Simulation summary

compound, space group, functional, absorption of a small sphere in water (400 to 700 nm) [μm²/μm³], absorption of a small sphere in water (700 to 1350 nm) [μm²/μm³]
Sc3Pt4Ga4, Immm, r²SCAN, 17, 5.3
Ti5Mo3, Pmm2, r²SCAN, 12, 4.5
Pd3S4, Fd-3m, r²SCAN, 20, 3.6
Mg4Pd3Cu, R-3m, r²SCAN, 30, 1.2
BaPdZnGe2, I-4m2, r²SCAN, 17, 9.5
Sc3PtIn2, Cmmm, r²SCAN, 16, 5.5
Ag4Ga3, R-3, r²SCAN, 11, 2.2
Cu2Au8Sn, C2/m, r²SCAN, 23, 2.4
L12 Ni3Pd, -, r²SCAN, 14, 3.2
LaFeCo3B, P6/mmm, r²SCAN, 12, 4.8
Ca6AgIn5, P2/m, r²SCAN, 26, 6.8
La4SiSbS2, P2/m, r2SCAN+rVV10, 14, 8.0
LaMg3Cu, P21/m, r²SCAN, 20, 3.9
Mn4GeSiC2, P-6m2, r²SCAN, 10, 2.6
Sr2MgPd4Ga3, P-4m2, r²SCAN, 34, 4.2
Sr3Ag4Ge2, C2/m, r²SCAN, 33, 5.4
tetragonal Ru2Sn3, -, r²SCAN, 9.1, 2.2
Ca3Al2Ge3, Cmcm, r²SCAN, 9.1, 4.2
Y3NiPd2, P4/mmm, r²SCAN, 29, 8.0
HfZr3Sb2, P-4m2, r²SCAN, 15, 6.2
Sc4Ru2Sn5, P2/m, r²SCAN, 13, 4.5
YbGa6, P4/nbm, r²SCAN, 9.0, 3.5
Ca3Au2As, P-3m1, r²SCAN, 22, 9.2
Y2Au15In2, R-3m, r²SCAN, 23, 3.3
VMnAs, P4/nmm, r²SCAN, 16, 4.0
CaCo2B2, Fddd, r²SCAN, 19, 4.8
Au12In3Al, P4/mmm, r²SCAN, 24, 2.7
Ni8SiAs2, C2/m, r²SCAN, 19, 5.0
TiTaSnC, P-6m2, r²SCAN, 14, 6.4
NaCu3F6, Cmmm, r2SCAN+U, 3.3, 0.51
Mn2WGe, I4/mmm, r²SCAN, 13, 4.0
La2Ni4PdGe3, P-4m2, r²SCAN, 21, 6.7